{"compound": "NbW5Mo2", "space_group": "C2/m, no. 12", "system": "neutral W-site vacancy (V_{W}) (next to 2 Mo, 1 Nb and 5 W), 24 atoms per supercell", "method": "r2SCAN", "electronic density of states near the Fermi level (within about 0.4 eV) [states/eV per atom]": 0.555}
{"compound": "Sr2Zn3Ga4Si", "space_group": "P-4m2, no. 115", "system": "neutral Zn-site vacancy (V_{Zn}) (5-fold site), 30 atoms per supercell", "method": "HSE06", "electronic density of states near the Fermi level (within about 0.4 eV) [states/eV per atom]": 0.303}